Computed values

With r²SCAN, we obtain for Co₄Ni₂Pd₃ in C2/m, no. 12 a density of states at the Fermi energy of 0.71 per eV per atom.
Calculations on La₃Pd₂In₃ in P6̄2m, no. 189 with r²SCAN yield a density of states at the Fermi energy of 0.71 per eV per atom.
Calculations on EuNi₉In₂ in P4/mbm, no. 127 with r²SCAN yield a density of states at the Fermi energy of 0.81 per eV per atom.
Calculations on BaLaMg2In2 in P-3m1 with r²SCAN yield a density of states at the Fermi energy of 0.40 per eV per atom.
With r²SCAN+rVV10, we obtain for ZrVTe4 in P2/m a density of states at the Fermi energy of 0.36 per eV per atom.
With r²SCAN, we obtain for TiRhGa₂ in Cmcm, no. 63 a density of states at the Fermi energy of 0.48 per eV per atom.
With r²SCAN, we obtain for La₂PdIn₈ in P4/mmm, no. 123 a density of states at the Fermi energy of 0.43 per eV per atom.
With r²SCAN, we obtain for Nb₄GaC₂S in P6̄m2, no. 187 a density of states at the Fermi energy of 0.33 per eV per atom.
Calculations on Mn2Pd6Au in Fmmm with r²SCAN yield a density of states at the Fermi energy of 0.51 per eV per atom.
With r²SCAN, we obtain for HfWCr in Imma a density of states at the Fermi energy of 0.40 per eV per atom.
With r²SCAN, we obtain for Fe₃Ga₄ in C2/m, no. 12 a density of states at the Fermi energy of 0.35 per eV per atom.
With r²SCAN, we obtain for La₄NiRh₃ in Pmm2, no. 25 a density of states at the Fermi energy of 0.42 per eV per atom.